At the r²SCAN level, an O atom (bonded to 2 In and 1 Ga; 3.14 Å from the defect) at interstitial H (charge -1; as a hydroxyl; nearest metals Zn at 2.5 Å, In at 2.9 Å, Ga at 3.3 Å, Ga at 3.4 Å and Zn at 3.6 Å) in InGaZnO4 (amorphous, low density, 4.75 g/cm³) (remark: not checked against measurements; a learned potential made the glass; it may ionize in a larger cell; metals trap two of the electrons, and in HSE06 such forms are almost never as stable as charge +1; without the cell's charged background, about 0.2 eV higher per unit of positive charge; with the core hole its sign may differ) shows an initial-state O 1s binding-energy shift (relative to its element's mean in the defect-free film) of -0.33 eV and an initial-state O 1s binding-energy shift (relative to the same atom without the defect) of -0.46 eV.